According to r²SCAN on HSE06 geometries, a pair made of an interstitial Cu atom and substitutional Sn on the Hf site in monoclinic HfO2 (charge 0, spin 1/2, about C1 symmetry, nucleus: O with 2 Hf at 2.02 to 2.10 Å and 1 Sn at 2.15 Å, 2.15 Å from the atom with the most spin) (remark: this charge is never the stable one; in a test radical the isotropic part was over 25% off the all-electron value) has a ¹⁷O A_iso of -83.4 MHz and an anisotropic ¹⁷O hyperfine coupling constant b (A∥ = a + 2b) of -12.1 MHz.